Calculated properties

compound; case; functional; remark; ¹¹⁵In NQCC (C_Q) [MHz]
low-density amorphous structure of InGaZnO4 at 4.75 grams per cubic centimetre; "In atom (bonded to 5 O; to 6 O without the defect; 2.61 Å from the defect) at interstitial H (charge -1; as a hydroxyl; nearest metals Zn at 2.5 Å, In at 2.6 Å, Zn at 2.6 Å, In at 3.0 Å and Zn at 3.0 Å)"; LAK on r2SCAN geometries; "such values missed their lab check, which had only other elements; a learned potential made the glass; it may ionize in a larger cell; metals trap two of the electrons, and in HSE06 such forms are almost never as stable as charge +1"; -241